| Crystal | Method | Remark | Forward barrier E$_{a}$,fwd, referenced to the adsorbed reactant [eV] |
|---|---|---|---|
| reaction RuCp(CO)* → Ru(CO)* + (Cp)* on Ru(10-15) | optB88-vdW//rev-vdW-DF2 | the same calculation in rev-vdW-DF2 missed its lab check | 0.81 |